Simulation summary

Compound; System; Functional; Remark; Result
Si(111), with one H on each top Si atom; etch step (*Si)3SiCl + HCl(g) → (*Si)2SiCl2 + *SiH (HCl breaking the Si-Si back bond), 1.15 nm² cell; rev-vdW-DF2//r2SCAN+rVV10; not checked against measurements; adsorption energy before reaction (negative if bound) -0.18 eV
hydroxylated α-cristobalite SiO2(101) with 4.9 single silanols per nm²; "etch step (*O)2SiF2 + H(g) → (*O)SiHF2 + *O• (H• breaking the Si-O back bond, from the Si side; once the site has reacted with 1 HF), 1.63 nm² cell"; HSE06-D3(BJ)//r2SCAN+rVV10; not checked against measurements; "adsorption energy before reaction (negative if bound) -0.03 eV; ΔE_rxn (separated reactants → product) 1.84 eV"
clean GaN(000-1) with a 2×2 Ga-adatom reconstruction; "reaction Al(CH3)3(g) → Al(CH3)2* + CH3* (dissociative adsorption; Al(CH3)2 goes to the N rest atom and CH3 to the Ga adatom) at an adatom and the nearest rest atom (bare Ga and bare N), 1.05 nm² cell"; ωB97M-V//r2SCAN+rVV10; not checked against measurements; "adsorption energy before reaction (negative if bound) -3.09 eV; reaction energy ΔE, separated reactants → product -4.26 eV"
Si0.5Ge0.5(100)(2×1) with one H per dimer atom; etch step (*Ge)2(*SiH)GeF + HF(g) → (*Ge)2GeF2 + *SiH2 (HF breaking the Ge-Si dimer bond), 1.22 nm² cell; rev-vdW-DF2//r2SCAN+rVV10; "not checked against measurements; one random arrangement of the alloy"; "adsorption energy before reaction (negative if bound) -0.42 eV; ΔE_rxn (separated reactants → product) -0.69 eV"
hydroxylated rutile SnO2(110) with terminal OH at 4.7 nm⁻² and bridging OH at 4.7 nm⁻²; reaction O-H* + ZnCl2 → O-ZnCl* + HCl (first ligand exchange), 1.29 nm² cell; r2SCAN+rVV10; "not checked against measurements; sensitive to the slab's thickness"; "adsorption energy before reaction (negative if bound) -1.63 eV; E_rxn (separated products vs. separated reactants) -0.15 eV; pre-desorption reaction energy, from separated reactants to adsorbed products -0.69 eV; energy needed to release the adsorbed product into the gas phase 0.55 eV"
clean β-Si3N4(0001) surface; "etch step *Si + *NH2 + HCl(g) → *Si-Cl + NH3(g) (HCl turning NH2 into NH3; once the site has reacted with 2 HCl), 1.50 nm² cell"; RPBE//r2SCAN+rVV10; "not checked against measurements; the surface is metastable, as it has a lower form"; "reactant adsorption energy (negative if bound) -0.13 eV; energy of reaction for infinitely separated reactants and products -0.42 eV; energy change on forming the adsorbed products from the separated reactants -1.52 eV; energy required to desorb the volatile reaction product 1.10 eV"
H-precovered 4H-SiC(0001) surface with bilayer steps, bare only where the reaction needs open sites; "reaction PH3(g) → PH2* + H* (dissociative adsorption; PH2 goes to the Si atom and H to the C atom) at an atom of a step's edge and a top atom bonded to it (bare C and bare Si), 2.62 nm² cell"; rev-vdW-DF2//r2SCAN+rVV10; not checked against measurements; "adsorption energy before reaction (negative if bound) -0.96 eV; reaction energy ΔE, separated reactants → product -3.00 eV"
AlN(10-10), outermost Al atoms each bonded to one NH2, outermost N atoms each bonded to one H; "reaction N-AlEt2* + NH3 → N-AlEt(NH2)* + C2H6 (co-reactant's ligand exchange; following N-H* + AlEt3 → N-AlEt2* + C2H6; the grafted Al is bonded to one N and one NH2 of the surface), 0.93 nm² cell"; RPBE//r2SCAN+rVV10; not checked against measurements; "adsorption energy before reaction (negative if bound) 0.02 eV; E_rxn (separated products vs. separated reactants) -1.25 eV; E_rxn at the most stable site found (separated products vs. separated reactants) -1.39 eV; pre-desorption reaction energy, from separated reactants to adsorbed products -1.04 eV; energy needed to release the adsorbed product into the gas phase -0.21 eV"
H-covered Ge(110); "reaction Ge2H6(g) + H* → GeH3* + GeH4(g) (exchange with a surface group; the molecule's Ge atom gives one of its own H atoms to the leaving group, and takes the surface's) at a surface Ge atom, 1.36 nm² cell"; rev-vdW-DF2//r2SCAN+rVV10; not checked against measurements; "adsorption energy before reaction (negative if bound) -0.23 eV; E_rxn (separated products vs. separated reactants) -0.23 eV; pre-desorption reaction energy, from separated reactants to adsorbed products -0.37 eV; energy needed to release the adsorbed product into the gas phase 0.14 eV"
monoclinic ZrO2(-111) with a bridging hydroxyl coverage of 4.5 OH/nm²; reaction O-H* + TiCl4 → O-TiCl3* + HCl (first ligand exchange), 1.33 nm² cell; RPBE//r2SCAN+rVV10; not checked against measurements; "adsorption energy before reaction (negative if bound) -0.74 eV; E_rxn (separated products vs. separated reactants) -0.67 eV; pre-desorption reaction energy, from separated reactants to adsorbed products -0.74 eV; energy needed to release the adsorbed product into the gas phase 0.07 eV"
F-covered amorphous Al2O3 (7.2 F atoms/nm²); ligand transfer F* + Si(CH3)4 → CH3* + SiF(CH3)3, which hands CH3 to a top Al atom (originally bonded to 2 O and 2 F), 1.11 nm² cell; RPBE//r2SCAN+rVV10; "not checked against measurements; one patch of a glass that a learned potential made; the surface is metastable, as it has a lower form"; "adsorption energy before reaction (negative if bound) 0.45 eV; energy of the adsorbed product state with respect to the separated reactants 0.66 eV; energy of reaction from isolated reactants to desorbed products, with the surface in its most stable structure found 0.26 eV"
fluorinated wurtzite ZnO(10-10), with 11.9 F per nm²; ligand transfer F* + B(CH3)3 → CH3* + BF(CH3)2, which hands CH3 to a top Zn atom (originally bonded to 4 F and 1 O), 1.34 nm² cell; HSE06-D3(BJ)//r2SCAN+rVV10; "not checked against measurements; the surface is metastable, as it has a lower form"; "adsorption energy before reaction (negative if bound) -0.41 eV; reaction energy at infinite separation of both reactants and products -0.05 eV; energy of the adsorbed product state with respect to the separated reactants -0.53 eV; energy of the desorbed gaseous product relative to its adsorbed state 0.48 eV; energy of reaction from isolated reactants to desorbed products, with the surface in its most stable structure found -0.11 eV"